Calculated properties

At the r2SCAN and r2SCAN+rVV10 level, Ba₃OSe₂ [C2/c, no. 15] shows a static dielectric constant κ of 14. At the r2SCAN level, La₂SiO₄(CO₃) [P1̄, no. 2] shows a static dielectric constant κ of 13. At the r2SCAN level, ordered Ba₀.₅Sr₁.₅Si [Pmc2₁, no. 26] shows a static dielectric constant κ of 29. At the r2SCAN level, KY(SeO₃)₂ [Pnma, no. 62] shows a static dielectric constant κ of 9. At the r2SCAN level, Hf(SO4)2 [Pnma] shows a static dielectric constant κ of 10.